We ran r2SCAN molecular dynamics on the recoil ejection of F from the surface of initially clean Si(100)-p(2×2) (asymmetric dimers) with 16.9 F/nm² added (kick along the outward normal to the F atom, which has 1 F-Si bond to the surface and is outermost, 1.18 nm² cell at 0 K, one trajectory after a recoil of 4.419 eV, the departing fragment being the kicked atoms with any ligands that hung on them, less any that have broken away) (remark: may be off, as the trajectory didn't conserve energy well) and found that its sphere-integrated spin magnetization of the escaping fragment at 241.64 fs is 0.07 μB and its sphere-integrated spin magnetization of the escaping fragment at 287.51 fs is 0.10 μB.
We ran r2SCAN molecular dynamics on the recoil ejection of ZrBr2 from the surface of m-ZrO₂(1̄11) surface, modified from bare by replacing O with 2 Br (5.3 nm⁻²) (12.04 eV recoil of ZrBr₂ as a whole along the outward surface normal, 2 Zr-O and 2 Zr-Br bonds to the surface, Zr 1.93 Å below the highest atom, 1.33 nm² cell, 0 K, single trajectory, departing fragment = kicked atoms plus any ligands still attached, minus any atoms that broke away) (remark: may be off, as the trajectory didn't conserve energy well) and found that its sphere-integrated spin magnetization of the escaping fragment at 16.96 fs is 0.00 μB, its sphere-integrated spin magnetization of the escaping fragment at 34.95 fs is 0.00 μB, its sphere-integrated spin magnetization of the escaping fragment at 55.49 fs is 0.00 μB, its sphere-integrated spin magnetization of the escaping fragment at 79.11 fs is 0.00 μB, its sphere-integrated spin magnetization of the escaping fragment at 103.11 fs is 0.00 μB and its sphere-integrated spin magnetization of the escaping fragment at 132.22 fs is 0.00 μB.